{"formula": "La6GeTe3S2", "sg": "C2/m", "case": "(010) surface, 19.3 Å film", "xc": "HSE06 hybrid DFT", "work function [eV]": 2.4}
{"formula": "rhombohedral Fe2Co2Ni", "sg": "R3m, rhombohedral", "case": "(11-20) slab, 4.9 Å film", "xc": "r2SCAN meta-GGA", "work function [eV]": 4.3}